Calculated properties

TiNb2TaSi4 (space group Pmm2) (on the lattice of TiMo2TaSi4) was studied in BEEF-vdW (remark: doubtful), where its N(E) within ~0.2 eV of E$_{F}$ equals 0.461 states/eV per atom.
Within PET-MAD-S 1.6 (machine-learned potential), Rb$_{2}$LiRhF$_{6}$ (space group Fm$\bar{3}$m) is found to have an atomic volume of 13.9 Å³ per atom.
Eu$_{2}$H$_{3}$Cl (space group P$\bar{3}$m1) (ε$_{biax}$ = +2.4% in the (0001) plane) was studied in r2SCAN, where its largest local magnetic moment (spin contribution) equals 6.773 Bohr magnetons, its ΔE vs. the undeformed cell equals 5.942 meV per atom and its average in-plane stress (σ$_{xx}$ + σ$_{yy}$)/2 (tensile > 0) equals 2.432 GPa.
Within PET-OMat-S (machine-learned potential), Np$_{2}$Rh$_{2}$Zn (space group P4/mbm) is found to have a Voigt–Reuss–Hill shear modulus of 24.23 GPa, a Young's modulus (Voigt–Reuss–Hill average) of 67.69 GPa, an elastic stiffness coefficient c$_{11}$ of 133.7 GPa, an elastic stiffness coefficient c$_{12}$ of 87.42 GPa, an elastic stiffness coefficient c$_{13}$ of 100.6 GPa and an elastic stiffness coefficient c$_{33}$ of 141.7 GPa.
Within PET-OMat-S (machine-learned potential), Ir$_{3}$Au$_{2}$ (space group R$\bar{3}$m) is found to have an E$_{f}$ of 0.27 eV per atom.
Within PET-OMat-S+D3(BJ) (machine-learned potential), Ga$_{2}$SeS (space group R3m) ((0001) in-plane biaxial strain of +2%, no out-of-plane cell relaxation) is found to have a ΔE vs. the undeformed cell of 7.042 meV per atom and an average in-plane stress (σ$_{xx}$ + σ$_{yy}$)/2 (tensile > 0) of 2.339 GPa.
Within SCAN, Na$_{2}$PtF$_{6}$ (space group P$\bar{3}$m1) is found to have an E$_{f}$ of -2.26 eV per atom.
Within r2SCAN+D3(BJ), C$_{9}$H$_{5}$N (space group P$\bar{1}$) (3 GPa) (remark: doubtful) is found to have an electron effective mass of 3.12 m0.